Calculated properties

GGA-PBEsol run on tetragonal MgLa2Y in I-4m2, neutral O interstitial defect, 36-atom host supercell finished: D(E) averaged from about 0.4 eV below to about 0.4 eV above EF = 1.383 states/eV per atom